Computed values

Calculations on Ni$_{4}$CoFe (space group Pmm2, no. 25) with SOGGA yield a calculated band-gap energy of 0.00 eV.

Calculations on the (110) face of CrWB$_{2}$ (space group I4$_{1}$md, no. 109) (4.3 Å slab) with HISS yield a calculated band-gap energy of 0.00 eV.

With WC, we obtain for the (110) face of MoNb (space group Pm$\bar{3}$m, no. 221) (9.0 Å slab) a calculated band-gap energy of 0.00 eV.

Calculations on a free-standing 2D crystal of hafnium titanium tin sulfide (HfTiSnS6) (space group R3) (1-layer) with HSE06+D3(BJ) yield a calculated band-gap energy of 1.36 eV.

With DFT (PBEsol), we obtain for Sc2InN3 (space group Cmcm) a calculated band-gap energy of 0.68 eV.

With HSE03, we obtain for the (110) face of Si$_{2}$C (space group I4$_{1}$/amd, no. 141) (4.6 Å slab) a calculated band-gap energy of 0.32 eV.

Calculations on the (100) face of Ir$_{2}$Hf$_{2}$Ca (space group I4/mmm, no. 139) (6.6 Å slab) with DFT (r2SCAN) yield a calculated band-gap energy of 0.00 eV.

Calculations on the (010) face of GaAl$_{4}$P$_{3}$As$_{2}$ (space group Cm, no. 8) (7.8 Å slab) with TASK yield a calculated band-gap energy of 2.14 eV.

Calculations on the (101) face of Sn$_{4}$Rh (space group P4/nbm, no. 125) (8.5 Å slab) with r²SCAN+SOC yield a calculated band-gap energy of 0.00 eV.

With HISS, we obtain for the (10$\bar{1}$0) face of ZrMgSe$_{2}$ (space group P6$_{3}$/mmc, no. 194) (9.6 Å slab) a calculated band-gap energy of 0.00 eV.

Calculations on the (110) surface of Fr4HfTe4 (space group I-42m) (16.4 Å film) with hybrid DFT (HSE06) yield a calculated band-gap energy of 2.62 eV.

Calculations on the (101) face of PtRh$_{4}$Ta$_{5}$ (space group P4/mmm, no. 123) (11.2 Å slab) with HISS yield a calculated band-gap energy of 0.00 eV.

With DFT-LDA, we obtain for the (001) face of Sn$_{2}$Co$_{4}$YGe$_{4}$ (space group I$\bar{4}$2m, no. 121) (12.5 Å slab) a calculated band-gap energy of 0.00 eV.

Calculations on the (110) face of CsBH$_{4}$ (space group F$\bar{4}$3m, no. 216) (12.8 Å slab) with HISS yield a calculated band-gap energy of 6.75 eV.

Calculations on the (100) face of Bi$_{2}$ZnBa$_{2}$ (space group Cmc2$_{1}$, no. 36) (4.9 Å slab) with hybrid DFT (HSE06) yield a calculated band-gap energy of 1.39 eV.

With r²SCAN+SOC, we obtain for the (10-10) surface of AuZn5 (space group P-62m) (4.1 Å film) a calculated band-gap energy of 0.00 eV.

Calculations on Sc$_{4}$Si$_{2}$C (space group Fmmm, no. 69) with DFT (r2SCAN) yield a calculated band-gap energy of 0.00 eV.

Calculations on VHf$_{2}$Si$_{2}$Ge (space group Cmmm, no. 65) with DFT (PBEsol) yield a calculated band-gap energy of 0.00 eV.

Calculations on Cd$_{2}$Hg$_{6}$SeS$_{3}$Te$_{4}$ (space group Pm, no. 6) with HSE03 yield a calculated band-gap energy of 0.00 eV.

With DFT (PBEsol), we obtain for the (100) face of FeMnSi$_{2}$ (space group P2$_{1}$, no. 4) (4.4 Å slab) a calculated band-gap energy of 0.00 eV.

Calculations on the (001) surface of ScPdGa (space group Pnma) (3.7 Å film) with DFT-LDA yield a calculated band-gap energy of 0.00 eV.

With DFT-LDA, we obtain for the (100) face of Co$_{3}$Fe (space group I4/mmm, no. 139) (8.7 Å slab) a calculated band-gap energy of 0.00 eV.

With hybrid DFT (HSE06), we obtain for the (11$\bar{2}$0) face of InZrSeS (space group R3m, no. 160) (5.4 Å slab) a calculated band-gap energy of 0.00 eV.

With HSEsol, we obtain for Pt$_{3}$PdNb$_{4}$Ge$_{4}$ (space group Pm, no. 6) a calculated band-gap energy of 0.00 eV.

With hybrid DFT (HSE06), we obtain for the (010) face of Cu$_{2}$Pt$_{3}$Fe (space group Cmmm, no. 65) (17.5 Å slab) a calculated band-gap energy of 0.00 eV.

With hybrid DFT (HSE06), we obtain for MoTa (space group C2/m, no. 12) a calculated band-gap energy of 0.00 eV.

Calculations on the (11$\bar{2}$0) face of Ni$_{3}$Co (space group R$\bar{3}$m, no. 166) (7.3 Å slab) with hybrid DFT (HSE06) yield a calculated band-gap energy of 0.00 eV.

Calculations on the (11-20) surface of Hf2ZrVN4 (space group R3m) (7.9 Å film) with hybrid DFT (HSE06) yield a calculated band-gap energy of 0.00 eV.

With hybrid DFT (HSE06), we obtain for the (11-20) surface of Ru2BiO6 (space group P-31m) (10.4 Å film) a calculated band-gap energy of 0.00 eV.

With hybrid DFT (HSE06), we obtain for VNbCdO$_{6}$ (space group Amm2, no. 38) a calculated band-gap energy of 4.08 eV.

Calculations on In$_{4}$Pt$_{3}$Pd (space group Im$\bar{3}$m, no. 229) with hybrid DFT (HSE06) yield a calculated band-gap energy of 0.00 eV.

With HISS, we obtain for RuNi$_{5}$Co$_{2}$Ge$_{2}$Si$_{6}$ (space group P1, no. 1) a calculated band-gap energy of 0.00 eV.